Simulation summary

Calculations on orthorhombic ThSe2(001)/cubic GaAs(111)B with r2SCAN+rVV10 yield a work of separation of 0.846 J/m², a shortest distance across of 2.33 Å and an interface dipole of -0.297 eV.
Calculations on cubic Nb3Pt(110)/fcc Cu(100), fit 4 with r2SCAN+rVV10 yield a work of separation of 3.87 J/m², a shortest distance across of 2.64 Å and a contact potential of -0.428 eV.
With r2SCAN+rVV10, we obtain for Fm-3m NbN(100) on F-43m BN(100) (remark: this method failed a lab check: work of separation) a work of separation of 2.81 J/m².
Calculations on R-3m CuAlO2(01-12) on Pbam Ca2SnO4(111) with r2SCAN+rVV10 yield a work of separation of 1.23 J/m², a shortest distance across of 1.85 Å and an interface dipole of 1.16 eV.
With r2SCAN+rVV10, we obtain for cubic AlAs(110)/trigonal HfS2(0001) a work of separation of 0.211 J/m², a shortest distance across of 3.34 Å and an interface dipole of -0.127 eV.
With r2SCAN+rVV10, we obtain for spinel MgSc2S4(100)/tetragonal SnO(001) a work of separation of 0.201 J/m², a shortest distance across of 2.97 Å and an interface dipole of 0.980 eV.
Calculations on C15 NdPt2(110)/fcc Au(110), fit 3 with r2SCAN+rVV10 yield a work of separation of 2.83 J/m², a shortest distance across of 2.69 Å and a contact potential of -1.11 eV.
With r2SCAN+rVV10, we obtain for tetragonal Sn(100)/cubic Yb(111) a work of separation of 1.96 J/m² and a shortest distance across of 3.04 Å.